Calculated properties

the second intermediate in the aqueous cleavage of the Zr-O bond of Zr(OH)3-OSi(OH)3 (a cluster model of a silicate of Zr) by HCl (3 further explicit waters, etchant at 1 mol/L, its parts already together, a path on which the metal first binds the new group; at this point: with the bond whole and a new group other than water on the metal) was studied in B3LYP-D4/C-PCM, where its Zr-O distance (bond to the leaving group) equals 2.351 Å, its Zr-Cl distance (new bond) equals 2.565 Å and its angle between the new bond and the bond to the leaving group equals 85 degrees.
The Te–vacancy pair in diamond cubic Si (Fd-3m, #227) (net spin moment: 1 μB for charge -1, 0 μB for charge -2) was studied in HISS (remark: it has rearranged away from the named sites; such values missed their lab check), where its vertical photoionization energy (electron release from charge -2) equals 0.43 eV and its vertical emission energy if radiative (hole capture at charge -2) equals 0.99 eV.
An inhibitor layer of ethanol (bound by EtOH + OH* → C2H5O* + H2O) on amorphous Al2O3 surface bearing 7.2 OH groups per nm² (1.11 nm² of surface per supercell) was studied in r2SCAN+rVV10 (remark: this method missed its lab check on layers' densities and losses; one patch of a glass that a learned potential made; the slab has a lower form), where its reaction energy per added molecule (from 5.4 to 6.3 per nm²) equals 0.41 eV.
Aniline adsorbed on pristine W(110) (1.13 nm² slab cell, gas phase at 10 Pa) was studied in transition-state theory on optB88-vdW//r2SCAN+rVV10 (remark: not checked against measurements), where its log10 of the equilibrium fractional coverage by the intact molecule, ignoring reactions (250 °C) equals 0.0.
magnesium-doped HfO2, monoclinic P21/c polymorph, 3.12% cation-site substitution, 1.56% of O sites vacant as compensation (coherent with the (111) plane of the polar phase at -2% biaxial strain, in its own most stable orientation, one SQS supercell (Hf31MgO63)) was studied in LDA (remark: not checked against measurements; the monoclinic phase is strongly distorted), where its shortest edge of the pseudocubic cell equals 4.975 Å, its middle edge of the pseudocubic cell equals 5.096 Å and its longest edge of the pseudocubic cell equals 5.279 Å.
Within PBE0-D3(BJ) on r2SCAN+rVV10 geometries, the reaction Se-Se + HF → Se-F + H-Se of one molecule with one Se-Se bond in amorphous GeSe2 (at one 2.36 Å bond picked as typical, with the attacked Se bonded to 1 Se and 1 Ge, and the leaving Se to 1 Ge and 1 Se at an angle of 98° to the bond) (remark: barely checked against measurements; a learned potential made the glass; probably about 0.2 eV too low, to judge by coupled cluster on molecules; the attacked bond doesn't fully break; a higher saddle may lie on the way) is found to have a transition-state energy (relative to the free gas and the empty glass) of 2.24 eV and an activation barrier (from the molecule's lowest state beside the bond) of 2.54 eV.
Within GGA-PBEsol, the band of the antisymmetric deformation of CH3 bonded to N (4 modes per cell) at the reacting site after the step O-H* + SiMe3(NMe2) → O-SiMe2(NMe2)* + CH4 on amorphous SiO2 slab bearing 4.1 OH per square nanometer of surface (computational cell 1.5 nm² in area) (remark: not checked against measurements; one small patch, and a learned potential made the glass; the product may have lower forms) is found to have an infrared intensity (per cell, field normal to the surface) of 17 km/mol.
a single Ru adatom on the Co(10-10) surface was studied in transition-state theory on r2SCAN+rVV10 with RPBE's prefactor (remark: this method missed its lab check on barriers; only a scale, as the barrier is under 3 kT), where its rate per path of hopping in the easiest direction (250 °C) equals 2.1e+11 s⁻¹ and its rate per path of hopping in the easiest direction (400 °C) equals 3.7e+11 s⁻¹.
scission of surface-bound Al(CH3)3Cl into surface-bound Al(CH3)2Cl and CH3 on the Al/Ni termination of NiAl(110) was studied in rev-vdW-DF2 (remark: this method missed its lab check), where its activation barrier from the adsorbed reactant equals 0.25 eV.
the reaction HfHF2(g) + e⁻ → HfF2(g) + H⁻(g) was studied in B2GP-PLYP-D3(BJ)//ωB97X-D3(BJ) (remark: not checked against measurements; the spin-orbit correction may lower a closed shell slightly too much), where its thermochemical threshold energy at 0 K equals 2.38 eV.
Within PBE0-D3(BJ), gaseous MoOBr4 is found to have a dipole moment of 0.30 D, a HOMO energy of -7.97 eV, a computed HOMO-LUMO gap of 2.43 eV, a zero-point energy of 18.4 kJ/mol, a standard entropy at 298 K of 423 J/(mol K) and a harmonic wavenumber of the strongest infrared band of 306 cm-1.
An O atom (of a hydroxyl; neighbours In at 2.14 Å (which has 5 O), In at 2.35 Å (6 O), In at 2.41 Å (6 O); H at 0.976 Å; 0.98 Å from the defect) at interstitial H (charge -1; as a hydroxyl; nearest metals In at 2.4 Å, In at 2.6 Å, Zn at 2.6 Å, In at 2.6 Å and In at 3.3 Å) in amorphous 2:1:1 indium-gallium-zinc oxide was studied in r²SCAN (remark: not checked against measurements; a learned potential made the glass; it may ionize in a larger cell; metals trap two of the electrons, and in HSE06 such forms are almost never as stable as charge +1; without the cell's charged background, about 0.2 eV higher per unit of positive charge; with the core hole its sign may differ), where its initial-state O 1s binding-energy shift (relative to its element's mean in the defect-free film) equals 0.40 eV and its initial-state O 1s binding-energy shift (relative to the same atom without the defect) equals 0.38 eV.